First-principles data

According to HSE06 hybrid DFT, Ga2SiTe (I-42d) has a largest eigenvalue of the HSE06 κl tensor at 300 K of 11.69 W/m-K. According to HSE06 hybrid DFT, spinel MgSc2Te4 has a largest eigenvalue of the HSE06 κl tensor at 300 K of 4.07 W/m-K. At the HSE06 hybrid DFT level, ZnTe shows a largest eigenvalue of the HSE06 κl tensor at 300 K of 17.35 W/m-K. According to HSE06 hybrid DFT, double perovskite Ca2ScTaO6 has a largest eigenvalue of the HSE06 κl tensor at 300 K of 5.12 W/m-K. According to HSE06 hybrid DFT, ordered Ga0.2Al0.8Sb (I-4) (temperature: 300) has a largest eigenvalue of the HSE06 κl tensor at 300 K of 41.55 W/m-K, an average lattice thermal conductivity without isotope scattering at 300 K from the Boltzmann transport equation using HSE06 of 41.86 W/m-K, a four-phonon scattering fraction for heat-carrying phonons at 300 K (BTE, HSE06) of 13.5 %, a HSE06 BTE mean free path Λ50 at 50% thermal conductivity accumulation at 300 K of 924.7 nm, a phonon thermal conductivity along a at 300 K from the BTE with HSE06 force constants of 41.55 W/m-K and a bb component of the lattice thermal conductivity tensor at 300 K (BTE with HSE06 force constants) of 41.55 W/m-K. According to HSE06 hybrid DFT, BaLu2O4 (Cmcm) has a largest eigenvalue of the HSE06 κl tensor at 300 K of 9.27 W/m-K. According to HSE06 hybrid DFT, PKU-5 (Al4B6O15) has a largest eigenvalue of the HSE06 κl tensor at 300 K of 22.16 W/m-K. At the HSE06 hybrid DFT level, ZnAlSbTe (R3m) shows a largest eigenvalue of the HSE06 κl tensor at 300 K of 16.05 W/m-K. According to HSE06 hybrid DFT, orthorhombic ZnSiN2 (Pna2_1) has a largest eigenvalue of the HSE06 κl tensor at 300 K of 61.07 W/m-K. At the HSE06 hybrid DFT level, Y6WO12 (R-3) shows a largest eigenvalue of the HSE06 κl tensor at 300 K of 4.85 W/m-K. According to HSE06 hybrid DFT, Ba2Sc2O5 (Pbam) has a largest eigenvalue of the HSE06 κl tensor at 300 K of 4.27 W/m-K. According to HSE06 hybrid DFT, Al2SiTe (I-42d) has a largest eigenvalue of the HSE06 κl tensor at 300 K of 16.40 W/m-K. At the HSE06 hybrid DFT level, AlRhO3 (P63/mmc) shows a largest eigenvalue of the HSE06 κl tensor at 300 K of 111.62 W/m-K. According to HSE06 hybrid DFT, protoenstatite (MgSiO3) has a largest eigenvalue of the HSE06 κl tensor at 300 K of 7.52 W/m-K. According to HSE06 hybrid DFT, InAl2N3 (Cmc2_1) has a largest eigenvalue of the HSE06 κl tensor at 300 K of 68.44 W/m-K. At the HSE06 hybrid DFT level, Al4GeO8 (C2/m) (temperature: 300) shows a largest eigenvalue of the HSE06 κl tensor at 300 K of 40.71 W/m-K, an average lattice thermal conductivity without isotope scattering at 300 K from the Boltzmann transport equation using HSE06 of 26.86 W/m-K, a four-phonon scattering fraction for heat-carrying phonons at 300 K (BTE, HSE06) of 2.7 %, a HSE06 BTE mean free path Λ50 at 50% thermal conductivity accumulation at 300 K of 50.3 nm, a phonon thermal conductivity along a at 300 K from the BTE with HSE06 force constants of 16.07 W/m-K and a bb component of the lattice thermal conductivity tensor at 300 K (BTE with HSE06 force constants) of 40.71 W/m-K.